DFT results

Mg2CuAgSb2 (P-4m2) was studied in DFT-PBEsol, where its v$_{L}$ (polycrystal) equals 4.240 km s⁻¹, its polycrystalline transverse sound velocity equals 2.189 km s⁻¹ and its θ$_{D}$ from the mean sound velocity equals 264.3 K.